Calculated properties

Calculations on orthorhombic NSiY$_3$ [Cmcm] with r2SCAN (remark: doubtful: it includes the strain energy of another functional's geometry) yield a formation energy of -1.13 eV atom⁻¹.

Calculations on trigonal BaCdCu$_2$P$_2$ [P$\bar{3}$m1] with OFR2 yield a formation energy of -0.46 eV atom⁻¹.